pristine W(110), reaction Hf(NMe2)4 → Hf(NMe2)3* + NMe2* (Hf(NMe2)4 = tetrakis(dimethylamido)hafnium) at a full inhibitor layer of pyridine (bound by pyridine → C5H4N* + ½ H2; 4.7 per nm²), less one molecule per cell,, 1.48 nm² cell; r2SCAN+rVV10 (remark: the inhibitors move aside, over an unknown barrier); reacting Hf···N separation at the transition state: 2.66 Å; reacting N···W separation at the transition state: 2.21 Å
dried a-SiO2 with strained, exposed Si atoms and 1.4 free OH groups per nm², surface Si atom (bonded to 4 O, and to O of the adsorbate; 1.5 Å below the adsorbate-free surface's top heavy atom) beside intact adsorbed acetone, coverage 0.69 per nm²; PBEsol ΔSCF on r2SCAN+rVV10 geometries (remark: its lab check passed, but had no case like this; one small patch, and a learned potential made the glass; the surface is metastable, as it has a lower form; at best metastable, as a reacted form is lower); Si 2p3/2 BE (vs. E_vac of the adsorbate-free surface, one-point calibration to experiment): 109.21 eV; Si 2p3/2 core-level shift with respect to the substrate line: 0.64 eV
the gas-phase dissociation FeO(OH) → FeO + OH; PBE0-D3(BJ)//ωB97X-D3(BJ) (remark: not checked against measurements; the double hybrid and the other functionals disagree; a ground state's spin is unsure); BDE at 0 K: 3.75 eV
4H-silicon carbide, vacancy-Ti pair (V_C–Ti_Si), 4H polytype, charge +1, spin 1/2, on the hexagonal site of C and the quasi-cubic site of Si, about Cs symmetry; hybrid DFT (HSE06); net spin magnetization summed over all C sites: 0.18 electrons; net spin magnetization summed over all Si sites: 0.37 electrons; net spin magnetization summed over all Ti sites: 0.45 electrons
Si0.5Ge0.5(100)-(2×1), one Cl per dimer atom, with 0.8 Cl per nm² then replaced by F, removal of one surface atom as SiF(g), 1.23 nm² cell; HSE06//r2SCAN+rVV10 (remark: not checked against measurements; an upper bound; one random arrangement of the alloy); minimum removal energy over the sites sampled, any ligands coming from the surface: 5.45 eV
molybdenite (molybdenum disulfide) (No. 194), Fe on the Mo site; r2SCAN+rVV10 with HSE06 band edges (remark: such peaks were too low in GaN; this method missed its lab check on levels); photoluminescence peak energy for radiative recombination of a conduction-band electron with the defect in charge state 0: 0.51 eV
reaction RhH(PF3)4(g) + SiH3N(CH3)2(g) → RhSi(s) + 4 PF3(g) + CH3NCH2(g) + 5/2 H2(g); CCSD(T) with measured sublimation enthalpies and rev-vdW-DF2's formation energy of the solid; reaction enthalpy at 298 K: 1.38 eV
Ru(0001), with a quarter layer of O in hcp hollows (2×2), surface Ru atom (bonded to 9 Ru, and to F of the adsorbate; 1.2 Å below the adsorbate-free surface's top heavy atom) beside intact adsorbed ClF3, coverage 0.99 per nm²; RPBE ΔSCF on r2SCAN+rVV10 geometries (remark: its lab check passed, but had no case like this; partly dissociated, with a bond stretched by over 18%; at best metastable, as a reacted form is lower); Ru 3d5/2 binding energy (referenced to the Fermi level, calibrated to one measured line): 279.85 eV; Ru 3d5/2 core-level shift with respect to the substrate line: -0.15 eV
Pca2_1 HfO2 (110) slab in vacuum (8 cation layers), polar axis c, at +3% biaxial strain, bare; one-shot HSE06 on r2SCAN+rVV10 orbitals and geometries (remark: not checked against measurements; the k-mesh can miss a band edge); electron affinity measured from the bulk EC to the mean of the two surface vacuum levels: 0.83 eV
H atom adsorbed on Mo(110) at a C6H6 precoverage of 2.3 nm⁻², 1.75 nm² cell; r2SCAN+rVV10//rev-vdW-DF2 (remark: the same calculation in rev-vdW-DF2 missed its lab check on clean surfaces); reaction energy of formation from gaseous H2: -0.77 eV
gaseous YCl3(NHMe2), name: trichloro(dimethylamine)yttrium; binary-encounter-Bethe (BEB) theory on Hartree-Fock orbitals with an ωB97M-V threshold (remark: not checked against measurements; Hartree-Fock's electronic state may differ from DFT's); Maxwellian EII rate coefficient at kT_e = 2 eV: 3.4e-16 m³/s; Maxwellian EII rate coefficient at kT_e = 3 eV: 3.4e-15 m³/s; Maxwellian EII rate coefficient at kT_e = 5 eV: 2.5e-14 m³/s; Maxwellian EII rate coefficient at kT_e = 10 eV: 1.4e-13 m³/s
isolated Ca⁰–Re⁰ atom pair, lowest electronic state found, relative to the separate atoms; scalar-relativistic CCSD(T) (remark: not checked against measurements; lacks spin-orbit coupling, which matters here); pair potential V(r) at r = 1.6 Å: 10.19 eV; pair potential V(r) at r = 1.8 Å: 4.620 eV; pair potential V(r) at r = 2 Å: 2.330 eV; pair potential V(r) at r = 2.2 Å: 1.426 eV; pair potential V(r) at r = 2.4 Å: 1.045 eV
hydroxylated (001) surface of anatase TiO2 with 4.7 terminal OH groups per nm², C atom (in C3H9Si; bonded to 3 H and Si; one of 3 alike) of the adsorbed product of the step O-H* + SiMe3(NMe2) → O-SiMe3* + HNMe2, coverage 0.78 per nm²; r2SCAN+rVV10 (remark: the real surface's full reconstruction is left out; the product may have lower forms); bonded C–H distance: 1.09 Å; bonded C–Si distance: 1.86 Å; height h above the top non-H atom of the adsorbate-free slab: 1.9 Å
reaction Ti(N(CH3)2)* → Ti* + N(CH3)2* on Si-terminated C54-TiSi2(111); r2SCAN+rVV10//rev-vdW-DF2 (remark: the same calculation in rev-vdW-DF2 missed its lab check; the saddle has no imaginary mode on a rigid slab; the surface itself rearranges); transition-state energy relative to the adsorbed reactant: 1.27 eV
gas-phase ion-pair formation e⁻ + Ni(MeCp)(OH) → Ni(MeCp)⁺ + OH⁻ + e⁻; PBE0-D3(BJ)//ωB97X-D3(BJ) (remark: not checked against measurements; a ground state's spin is unsure); 0 K thermochemical limit for the reaction: 9.06 eV
ZnO(10-10) (wurtzite, clean surface), O atom (in MoO2; bonded to Mo, and to Zn of the surface; one of 2 alike) of the adsorbed product of the step MoO2Cl* → MoO2* + Cl* (earlier: MoO2Cl2 dissociates at its bond to Cl), coverage 0.75 per nm²; HSE06 ΔSCF on r2SCAN+rVV10 geometries (remark: its lab check passed, but had no case like this; the product may have lower forms); O 1s BE (vs. E_vac of the adsorbate-free surface, one-point calibration to experiment): 535.16 eV; O 1s core-level shift with respect to the substrate line: -0.21 eV
gas-phase reaction Al(CH3CH(CH2)CH3)Br2 → Al(CH3CH(CH2)CH3)Br + Br; RPBE//PBE0-D3(BJ) (remark: not checked against measurements); ΔH_rxn at 298 K: 381.5 kJ/mol
dissociation step *RhCl(CO) → *RhCl + *CO on the (211) facet of Rh; r2SCAN+rVV10//rev-vdW-DF2 (remark: this method puts whole depositions too far uphill; the slab's lower magnetic state isn't used); ΔEr (each adsorbed species calculated separately): -0.14 eV
the gas-phase dissociative electron attachment e⁻ + WO2H(OiPr) → WO2(OiPr) + H⁻; ωB97M-V//ωB97X-D3(BJ) (remark: not checked against measurements); 0 K thermochemical limit for the reaction: 2.68 eV
TiC (Fm-3m), dissolved Cu, rich limits set by the pure elements or spontaneous vacancies, ignoring other compounds; DFT (r2SCAN) (remark: this method missed its lab check); equilibrium activation energy for diffusion by the C vacancy mechanism, relative to its most stable site (Ti-rich limit): 2.61 eV; equilibrium activation energy Q for diffusion via C vacancies in the C-rich limit, measured from its lowest-energy site: 3.41 eV
B3 aluminum antimonide, Mg on the Al site, charge -1, no free-carrier scattering, 1e20 defects/cm³; HSE06 (partly with r2SCAN force constants) + T-matrix and Boltzmann transport (remark: the same calculation in r2SCAN missed its lab check on dopants that give free carriers; the defect's scattering is probably a little low); mean phonon scattering rate at 0.5 THz due solely to defect-induced IFC changes: 0.029 ns⁻¹; mean phonon scattering rate at 1 THz due solely to defect-induced IFC changes: 0.65 ns⁻¹; mean phonon scattering rate at 1.5 THz due solely to defect-induced IFC changes: 16 ns⁻¹; mean phonon scattering rate at 2 THz due solely to defect-induced IFC changes: 60 ns⁻¹; mean phonon scattering rate at 3 THz due solely to defect-induced IFC changes: 30 ns⁻¹
CuAu-I GaAlAs2, Te on the As site, an ordered alloy; DFT (r2SCAN); net atomic charge of Te from Bader analysis, defect charge state +1: -1.04 e
W_3 on clean β-Si3N4(0001), unreacted with the surface; r2SCAN+rVV10 (remark: this method missed its lab check; the surface is metastable, as it has a lower form); energy of the heaped or upright form less the flat-lying form: 0.89 eV
the gas-phase reaction Si(CH3)3(NHSi(CH3)3) + SiH(OSiH3)3 → Si(CH3)3(Si(OSiH3)3) + Si(CH3)3(NH2), second reactant: a molecular model of a hydride; surface modeled: silica; transition-state theory with Eckart tunneling on ωB97M-V//ωB97X-D3(BJ) (remark: not checked against measurements); log10 of the per-collision reaction probability at 100 °C in the high-pressure limit: -37.7; log10 of the per-collision reaction probability at 200 °C in the high-pressure limit: -31.3; log10 of the per-collision reaction probability at 300 °C in the high-pressure limit: -27.1; log10 of the per-collision reaction probability at 400 °C in the high-pressure limit: -24.2